{"compound": "ThCr2Si2-type LaCo2P2", "space_group": "I4/mmm, no. 139", "method": "DFT (r2SCAN)", "mean phonon frequency (La) [cm-1]": 105, "mean phonon frequency (Co) [cm-1]": 214, "mean phonon frequency (P) [cm-1]": 310}
{"compound": "Cu2InAlTe4", "space_group": "I-42m, no. 121", "method": "r²SCAN+SOC", "remark": "The undoped crystal's own electrons and holes change the coefficient by 10 μV/K or more up to 10¹⁸ per cm³ at 600 K and up to 10¹⁹ at 900 K, and the second set's often at heavier doping and lower temperature too. Those values, of which some even have their sign reversed, hang on the gap, and on giving electrons and holes the same relaxation time. r2SCAN usually makes a gap too narrow. HSE06 gives these bands a gap of 1.00 eV", "undoped conductivity over relaxation time (a, 300 K) [×10¹⁸ per Ω m s]": 0.00010, "undoped conductivity over relaxation time (a, 600 K) [×10¹⁸ per Ω m s]": 0.041, "undoped conductivity over relaxation time (a, 900 K) [×10¹⁸ per Ω m s]": 0.40, "undoped conductivity over relaxation time (c, 300 K) [×10¹⁸ per Ω m s]": 8e-05, "undoped conductivity over relaxation time (c, 600 K) [×10¹⁸ per Ω m s]": 0.031, "undoped conductivity over relaxation time (c, 900 K) [×10¹⁸ per Ω m s]": 0.28}